CuSeS (P2/m) by DFT (r2SCAN) → volume 18 Å³ per atom